First-principles data

1. K4SeS5 (#8): PET-MAD-S 1.6 (machine-learned potential) lowest zone-centre optic mode frequency (negative when imaginary) 63.98 cm⁻¹
2. La3RuZn2 (#123): PBEsol lowest zone-centre optic mode frequency (negative when imaginary) 42.83 cm⁻¹
3. Ru2CuAl3 (P4/mmm): PET-OMat-S (machine-learned potential) lowest zone-centre optic mode frequency (negative when imaginary) 114.1 cm⁻¹
4. open-framework Si (Si24), -1% isotropic strain within the (010) plane: GFN1-xTB (tight binding) lowest zone-centre optic mode frequency (negative when imaginary) 43.77 cm⁻¹